First-principles data

optB88-vdW run on PbLaN (No. 129) (remark: without LO-TO splitting) finished: highest Γ-point phonon frequency = 442 cm^-1
SevenNet-0 (machine-learned potential) run on Co2Ru2NiAg (No. 38) (remark: without LO-TO splitting) finished: highest Γ-point phonon frequency = 257 cm^-1
PET-MAD-S 1.6 (machine-learned potential) run on Cu2ZnSiSSe3 (No. 1) (remark: without LO-TO splitting) finished: highest Γ-point phonon frequency = 432 cm^-1
PET-OMat-S (machine-learned potential) run on RuNi3Cu2 (No. 156) (remark: without LO-TO splitting) finished: highest Γ-point phonon frequency = 283 cm^-1